DFT results

| Crystal | Symmetry | System | Method | Result |
|---|---|---|---|---|
| CdTe3 | C2/c | temperature: 300 | r2SCAN+rVV10 | phonon thermal conductivity κ<sub>ph</sub> in the direction where it is highest, from the Boltzmann equation with r2SCAN at 300 K 0.49 W/m-K; average lattice thermal conductivity κ<sub>L</sub> at 300 K without isotope scattering (Boltzmann transport equation, r2SCAN) 0.47 W/m-K; 4-phonon to total scattering rate ratio for heat-carrying modes (phonon BTE, r2SCAN, 300 K) 11.3 %; phonon mean free path at 50% cumulative lattice thermal conductivity at 300 K (BTE, r2SCAN) 14.7 nm; κ<sub>ph</sub>,a (300 K, r2SCAN BTE) 0.45 W/m-K; lattice thermal conductivity along the b axis at 300 K (BTE, r2SCAN) 0.47 W/m-K |
| GaAl<sub>4</sub>As<sub>5</sub> (gallium aluminum arsenide) | No. 160 | - | r2SCAN | formation energy -0.59 eV per atom |